Computed values

Compound  Symmetry  Theory  Result
Ba2Au3InBi4  #115  r²SCAN+rVV10  interband ε2 (3 eV) 14; interband ε2 (5 eV) 6.6
Y2Ir3Ge5  Ibam  r2SCAN meta-GGA  interband ε2 (3 eV) 14; interband ε2 (5 eV) 11
AuSn3Te4  #160  r²SCAN+rVV10  interband ε2 (0.5 eV) 38; interband ε2 (0.75 eV) 27; interband ε2 (1 eV) 9.5; interband ε2 (1.25 eV) 16; interband ε2 (1.5 eV) 24; interband ε2 (2 eV) 40
Sr2Zn3In  #8  r2SCAN meta-GGA  interband ε2 (3 eV) 8.7; interband ε2 (5 eV) 3.6
ScPd9Zn2  #123  r2SCAN meta-GGA  interband ε2 (3 eV) 11; interband ε2 (5 eV) 6.1
Pd8Pt2Sn  #12  r2SCAN meta-GGA  interband ε2 (3 eV) 10; interband ε2 (5 eV) 4.9
ScZrCr4  I-4m2  r2SCAN meta-GGA  interband ε2 (3 eV) 16; interband ε2 (5 eV) 8.8
CoNiPd4  #65  r2SCAN meta-GGA  interband ε2 (0.5 eV) 68; interband ε2 (0.75 eV) 46; interband ε2 (1 eV) 43; interband ε2 (1.25 eV) 40; interband ε2 (1.5 eV) 33; interband ε2 (2 eV) 22
Ti5FeCo4  P4/mmm  r2SCAN meta-GGA  interband ε2 (0.5 eV) 32; interband ε2 (0.75 eV) 15; interband ε2 (1 eV) 11; interband ε2 (1.25 eV) 13; interband ε2 (1.5 eV) 18; interband ε2 (2 eV) 21
Ca2Zn3Si  #69  r2SCAN meta-GGA  interband ε2 (0.5 eV) 39; interband ε2 (0.75 eV) 47; interband ε2 (1 eV) 34; interband ε2 (1.25 eV) 28; interband ε2 (1.5 eV) 24; interband ε2 (2 eV) 17
HfPd5Cu2  #139  r2SCAN meta-GGA  interband ε2 (3 eV) 14; interband ε2 (5 eV) 6.7
SrAg2Al  R-3m  r2SCAN meta-GGA  interband ε2 (3 eV) 3.4; interband ε2 (5 eV) 3.1
L12 Pt3In  #221  r2SCAN meta-GGA  interband ε2 (3 eV) 14; interband ε2 (5 eV) 7.2
BaNiN  P4/mmm  r2SCAN meta-GGA  interband ε2 (0.5 eV) 4.4; interband ε2 (0.75 eV) 3.8; interband ε2 (1 eV) 5.2; interband ε2 (1.25 eV) 7.1; interband ε2 (1.5 eV) 7.2; interband ε2 (2 eV) 4.0
AcPd4H6  #1  r2SCAN meta-GGA  interband ε2 (0.5 eV) 4.9; interband ε2 (0.75 eV) 13; interband ε2 (1 eV) 19; interband ε2 (1.25 eV) 16; interband ε2 (1.5 eV) 12; interband ε2 (2 eV) 10
Ta6W5Rh  #71  r2SCAN meta-GGA  interband ε2 (3 eV) 17; interband ε2 (5 eV) 17